Simulation summary

| Crystal | Symmetry | System | Functional | Remark | Result |
|---|---|---|---|---|---|
| α-Al2O3 | R-3c | Cu on Al's site, charge -1, spin 1/2, about C1 symmetry, nucleus: Cu with 6 O at 1.92 to 2.16 Å, part of the defect and with the most spin | r2SCAN on HSE06 geometries | not checked against measurements | quadrupole coupling eQVzz/h of ⁶³Cu -142 MHz |
| cubic indium oxide | - | Cu at the In position, charge +1, spin 3/2, on the In site with 6 O at a mean 2.18 Å, about C1 symmetry, nucleus: Cu with 6 O at 1.99 to 2.08 Å, part of the defect and with the most spin | HSE06 hybrid DFT | not checked against measurements; the ground state is unsure | quadrupole coupling eQVzz/h of ⁶³Cu 6.30 MHz; field-gradient asymmetry η 0.86 |
| α-quartz SiO2 | P3221 | B on Si's site next to interstitial Cu, charge -1, spin 1/2, about C2 symmetry, nucleus: Cu with 2 O at 2.07 Å and 1 Si at 2.34 Å, part of the defect and with the most spin | HSE06 hybrid DFT | not checked against measurements; this charge is never the stable one | quadrupole coupling eQVzz/h of ⁶³Cu -31.0 MHz; field-gradient asymmetry η 0.86 |
| monoclinic HfO2 | P21/c | Cu on Hf's site, charge +1, spin 1, about C1 symmetry, nucleus: Cu with 4 O at 1.80 to 1.84 Å, part of the defect, 1.84 Å from the atom with the most spin | HSE06 hybrid DFT | not checked against measurements; a lower, rearranged state exists; the ground state is unsure | quadrupole coupling eQVzz/h of ⁶³Cu 98.8 MHz; field-gradient asymmetry η 0.22 |
| tetragonal strontium titanate | - | Cu at the Ti position, charge -1, spin 1, about C1 symmetry, nucleus: Cu with 6 O at 1.97 to 2.00 Å, part of the defect and with the most spin | r2SCAN on HSE06 geometries | not checked against measurements; some of the distortion may be the host's own | quadrupole coupling eQVzz/h of ⁶³Cu 1.42 MHz |
| anatase titanium dioxide | - | Cu at the Ti position, charge -1, spin 1, about D2d symmetry, nucleus: Cu with 6 O at 1.96 to 1.99 Å, part of the defect and with the most spin | PBEsol on HSE06 geometries | not checked against measurements | quadrupole coupling eQVzz/h of ⁶³Cu 6.44 MHz |
| Si2N2O | Cmc21 | Cu on Si's site, charge -1, spin 1, about C1 symmetry, nucleus: Cu with 1 O at 1.82 Å and 3 N at 1.87 to 1.91 Å, part of the defect and with the most spin | r2SCAN on HSE06 geometries | not checked against measurements | quadrupole coupling eQVzz/h of ⁶³Cu -47.4 MHz |
| diamond cubic silicon | - | substitutional Cu, charge -2, spin 1/2, about Cs symmetry, nucleus: Cu with 4 Si at 2.27 to 2.31 Å, part of the defect, 2.31 Å from the atom with the most spin | HSE06 hybrid DFT | not checked against measurements | quadrupole coupling eQVzz/h of ⁶³Cu -51.4 MHz; field-gradient asymmetry η 0.29 |